crystal; symmetry; case; theory; remark; result
monoclinic Hf2ZrSnSe8; P2/m; -; HSE06+D3(BJ); -; calculated HOMO-LUMO energy gap ΔEHL 0.167 eV
BeZnGe2As4; I-4; -; PET-MAD-S 1.6+D3(BJ) (machine-learned potential); -; bulk modulus B0 70 GPa
Ge2As2Te5; P-3m1; V substituting for Ge, 1 in 8; rVV10; -; substitution energy E_sub 0.19 eV
monoclinic Al5GaPAs2Sb3; Cm; -; MACE-MPA-0 (machine-learned potential); -; "Hill-averaged shear modulus GH 29.51 GPa; Young's modulus (Voigt–Reuss–Hill average) 76.37 GPa; highest phonon frequency at q = 0 for the cell used in the calculation 390.3 cm⁻¹; excess enthalpy over a mechanical mixture of Cm Ga6PAs2Sb3 and Cm Al6PAs2Sb3 6.124 meV atom⁻¹; ν (Hill average) 0.294; HV (empirical estimate) 4.456 GPa"
tetragonal CaMg2Y3; P4/mmm; Cd_{Mg} center, 1 out of 8; HSE06; -; DOS near EF (about ±0.4 eV) 0.804 states/eV per atom
rhombohedral AmSb; R-3m; Y_{Am} center, 1 out of 14; r2SCAN; -; "DOS near EF (about ±0.4 eV) 1.733 states/eV per atom; spin polarization near the Fermi level 7.97 %; net spin magnetic moment per cell 6.33 μ_B; maximum local spin moment 6.503 μ_B"
monoclinic TaNb4Se2S2(001) slab; C2/m; 13.9 Å thick; r2SCAN; -; calculated energy gap 0.00 eV
hexagonal CaC6; P6_3/mmc; Zr_{Ca} center, 1 out of 8; MS-B86bl; doubtful: it includes the strain energy of another functional's geometry; substitution energy E_sub 1.08 eV